Computed values

We ran r2SCAN+rVV10 on NiAl(110) (Pm3̄m) grown on RbCl(110) (Fm3̄m) and found that its shortest interfacial contact distance is 2.43 angstrom and its interfacial dipole shift is 1.36 eV.
When SiTe₂(011̄1) (P3̄m1) grown on SrCaSi(101) (Pnma) is calculated with r2SCAN+rVV10, the shortest interfacial contact distance is 2.30 angstrom and the interfacial dipole shift is 1.42 eV.
When Fm-3m CoSi2(110) on P-1 HfZrO4(001) [baddeleyite (001)] is calculated with r2SCAN+rVV10, the shortest interfacial contact distance is 1.67 angstrom and the interfacial dipole shift is 0.244 eV.
We ran r2SCAN+rVV10 on Ta(100) (Im3̄m) grown on ZrO₂(111̄) (P2₁/c) and found that its shortest interfacial contact distance is 2.11 angstrom and its interfacial dipole shift is 0.218 eV.
When I4/mmm MoSi2(101) on P63/mmc MoSe2(0001), fit 2 is calculated with r2SCAN+rVV10, the shortest interfacial contact distance is 2.49 angstrom and the interfacial dipole shift is 0.388 eV.
When Y₂C(0001) (R3̄m) grown on InGaZnO₄(112̄0) (R3m) is calculated with r2SCAN+rVV10, the shortest interfacial contact distance is 2.12 angstrom and the interfacial dipole shift is 0.0984 eV.
When TiRe(110) (Pm3̄m) grown on LaSF(001) (P4/nmm) is calculated with r2SCAN+rVV10, the shortest interfacial contact distance is 2.37 angstrom and the interfacial dipole shift is 0.212 eV.
When Ca(110) (Fm3̄m) grown on Ca₃GeO(121) (Imma) is calculated with r2SCAN+rVV10, the shortest interfacial contact distance is 2.61 angstrom and the interfacial dipole shift is 1.31 eV.
We ran r2SCAN+rVV10 on NiAl(110) (Pm3̄m) grown on AgAlTe₂(103) (I4̄2d), lattice match 4 and found that its shortest interfacial contact distance is 2.35 angstrom and its interfacial dipole shift is -0.178 eV.
When ScAs(100) (Fm3̄m) grown on Cs₂PtC₂(101̄0) (P3̄m1) is calculated with r2SCAN+rVV10, the shortest interfacial contact distance is 3.63 angstrom and the interfacial dipole shift is 2.72 eV.
When V(110) (Im3̄m) grown on AgLaOS(102) (P4/nmm) is calculated with r2SCAN+rVV10, the shortest interfacial contact distance is 1.98 angstrom and the interfacial dipole shift is 1.59 eV.
When YSi₂(001) (I4₁/amd) grown on ZnTe(100) (F4̄3m) is calculated with r2SCAN+rVV10, the shortest interfacial contact distance is 2.45 angstrom and the interfacial dipole shift is -0.103 eV.
When Nb(110) (Im3̄m) grown on Na₂O(111) (Fm3̄m) is calculated with r2SCAN+rVV10, the shortest interfacial contact distance is 3.20 angstrom and the interfacial dipole shift is 1.88 eV.
We ran r2SCAN+rVV10 on Y₂C(0001) (R3̄m) grown on MgAl₂Se₄(0001) (R3̄m) and found that its shortest interfacial contact distance is 2.88 angstrom and its interfacial dipole shift is 0.0277 eV.
When Fdd2 PtF4(100) on Cmc21 Si2N2O(100) is calculated with r2SCAN+rVV10, the shortest interfacial contact distance is 1.57 angstrom.
When CoSi(111) (P2₁3) grown on Na₂Se(111) (Fm3̄m) is calculated with r2SCAN+rVV10, the shortest interfacial contact distance is 2.42 angstrom and the interfacial dipole shift is 2.07 eV.